Simulation summary

Crystal & Symmetry & System & Method & Remark & Isotropic ¹¹⁹Sn hyperfine coupling a [MHz] & Axial ¹¹⁹Sn hyperfine coupling b (A∥ = a + 2b) [MHz] \\
\hline
rutile tin dioxide & P4$_2$/mnm & molybdenum at the tin position, charge 0, spin 1, about C2h symmetry, nucleus: Sn with 6 O at 2.06 to 2.08 Å, 3.2 Å from the atom with the most spin, mean of 2 alike & r2SCAN on HSE06 geometries & the isotropic part lacks core polarization & -491 & -4.59 \\